| Crystal | Space group | Case | Theory | Tensile surface stress averaged over directions [N/m] |
|---|---|---|---|---|
| potassium fluorotitanate (0001) | #164 | terminated by K over 3 F | DFT (r2SCAN) | -0.1 |
| Yb2Ge (001) | #62 | terminated by Yb over Ge | DFT (r2SCAN) | 1.2 |
| Ba5In5O12 | P-1 | (011) surface, ending in half a plane of In over BaO2, In and O | DFT (r2SCAN) | 0.6 |
| Sc2Zn3 (001) | #63 | terminated by Sc2Zn3 over Sc2Zn3 | DFT (r2SCAN) | 1.0 |
| MgTe2O5 (010) | #60 | terminated by MgO3 over 2 Te | DFT (r2SCAN) | -0.1 |
| L21 Ru2MnGa (111) | - | terminated by a half-occupied layer of Ga over Ru | DFT (r2SCAN) | 1.3 |
| Mo3S4 | P-1 | (10-1) surface, ending in 2 S over Mo | DFT (r2SCAN) | 0.9 |
| Li3Ba2NbN4 (10-1) | #15 | terminated by Ba over N | DFT (r2SCAN) | 2.0 |